DFT results

Calculations on an adsorbate layer of C₂H₅ on NiAl(100) with Al termination (slab area 1.0 × 10⁻¹⁴ cm² per cell) with r2SCAN+rVV10//rev-vdW-DF2 (remark: not checked against measurements) yield an adsorbate formation energy averaged over the layer, 1.0 nm⁻², with chemical potentials set by CH₄(g) and H₂(g) of 0.50 eV, an adsorbate formation energy averaged over the layer, 3.0 nm⁻², with chemical potentials set by CH₄(g) and H₂(g) of 0.52 eV, an adsorbate formation energy averaged over the layer, 4.0 nm⁻², with chemical potentials set by CH₄(g) and H₂(g) of 0.53 eV, an adsorbate formation energy averaged over the layer, 5.0 nm⁻², with chemical potentials set by CH₄(g) and H₂(g) of 0.58 eV, an adsorbate formation energy averaged over the layer, 6.0 nm⁻², with chemical potentials set by CH₄(g) and H₂(g) of 0.68 eV and an adsorbate formation energy averaged over the layer, 7.0 nm⁻², with chemical potentials set by CH₄(g) and H₂(g) of 0.81 eV.
With RPBE//rev-vdW-DF2, we obtain for an adlayer of CH3C on Al/Ru-terminated RuAl(110) (1.01 nm² cell) (remark: not checked against measurements; a forced packing, past saturation; lies above a mixture of thinner and denser layers in rev-vdW-DF2) an adsorbate formation energy averaged over the layer, 10.9 nm⁻², with chemical potentials set by CH₄(g) and H₂(g) of 3.14 eV.